Calculated properties

LDA predicts that AgScBr4 (P2/m) has a bulk modulus of 21 GPa.
MACE-MPA-0 (machine-learned potential) gives α-Sn a bulk modulus of 36 GPa. When Sn (Fd-3m) is measured, the bulk modulus is 42.5 GPa (semiconducting form).
PET-MAD-S 1.6 (machine-learned potential) gives InSrRbP2 (P-4m2) a bulk modulus of 20 GPa.
PET-OMat-S (machine-learned potential) predicts that AlIn2N2P (Pm) has a bulk modulus of 98 GPa.
r2SCAN gives zinc-blende GeC (F-43m) a bulk modulus of 188 GPa.
PBEsol predicts that Li2HSeCl (Imma) has a bulk modulus of 14 GPa.
r2SCAN gives ReO3-type MoO3 (Pm-3m) (in the ReO3 lattice) (remark: doubtful: two programs disagree under PBEsol) a bulk modulus of 254 GPa.
GFN1-xTB (tight binding) predicts that ZnGa6SiN8 (Pm) has a bulk modulus of 95 GPa.
MACE-MPA-0 (machine-learned potential) predicts that TiGeO4 (Cmmm) (on the lattice of SnGeO4) has a bulk modulus of 136 GPa.
rigid-ion Morse (force field) predicts that ideal β-cristobalite GeO2 has a bulk modulus of 117 GPa. Experiment gives GeO2 (rutile structure, P42/mnm) a bulk modulus of 257.6 GPa (298 K, adiabatic).
GFN1-xTB (tight binding) gives SnSi4C5 (I-4) a bulk modulus of 193 GPa.
EAM (force field) predicts that Pd2PtFe9 (Cmmm) has a bulk modulus of 145 GPa.